DFT results

Task: estimate the RPBE ΔSCF on r2SCAN+rVV10 geometries result for a surface Ru atom (bonded to 9 Ru, and to 2 C and Ru of the adsorbate; 0.1 Å above the adsorbate-free surface's top heavy atom) beside intact adsorbed (benzene)(1,3-cyclohexadiene)ruthenium on clean Ru(0001) surface (surface coverage 0.99 nm⁻²) (remark: its lab check passed, but had no case like this; partly dissociated, with a bond stretched by over 18%; at best metastable, as a reacted form is lower).
Answer: core-level Ru 3d5/2 binding energy (from the Fermi level, calibrated to one measured line) 279.76 eV and core-level Ru 3d5/2 binding-energy shift (relative to the substrate's own line) -0.23 eV

Task: estimate the r2SCAN+rVV10 result for tetrakis(dimethylamido)hafnium adsorbed on a full inhibitor layer of butylphosphonic acid (bound by BuPO3H2 + OH* → PC4H10O3* + H2O; 0.7 per nm²) on methylated amorphous SiO2 (a model of SiOCH), with 2.8 Si-CH3 and 1.4 OH per nm² (1.45 nm² cell) (remark: one patch of a glass that a learned potential made; the slab may have a lower form).
Answer: shortest distance from the molecule's Hf to the surface's H 3.40 Å, height of the precursor's Hf above the undisturbed layer's top heavy atom 1.4 Å and net Bader charge of the adsorbed molecule 0.02 e

Q: What does HSE06 give for a pair made of O in an interstitial position and an Al substitutional on Si in β-Si3N4 in P6_3/m, hexagonal (charge +1, spin 1, about C1 symmetry, nucleus: Al with 4 N at 1.79 to 1.95 Å and 1 O at 1.92 Å, part of the defect, 1.88 Å from the atom with the most spin)?
A: The quadrupole coupling eQVzz/h of ²⁷Al is 13.1 MHz, the field-gradient asymmetry η is 0.61, the net spin on the atom (in its Voronoi cell) is -0.008 electrons, the net s spin on the atom (in its PAW sphere) is -0.005 electrons, the net p spin on the atom (in its PAW sphere) is -0.009 electrons and the net d spin on the atom (in its PAW sphere) is 0.002 electrons.

Task: estimate the rev-vdW-DF2 result for a 3-layer stack of GaSe in AbbA CaaC AccA stacking (stacking notation starts at the bottom, capitals mark anions) (remark: not checked against measurements).
Answer: mean electrostatic potential at layer 2's atoms minus layer 1's (from the bottom) 36.0 mV and mean electrostatic potential at layer 3's atoms minus layer 2's (from the bottom) -11.7 mV